Calculated properties

Zn3MoN4 (space group Pbca) / r²SCAN / ΔEf -0.33 eV/atom
CoWTe₄ (space group Pmn2₁, orthorhombic) / r²SCAN / ΔEf -0.02 eV/atom
CuInZr₂S₆ (space group P-1, triclinic) / r2SCAN+rVV10 / ΔEf -1.29 eV/atom
Ti₄Sn₁₁TeO₃₂ (space group Fmmm, orthorhombic) / r2SCANh / ΔEf -2.14 eV/atom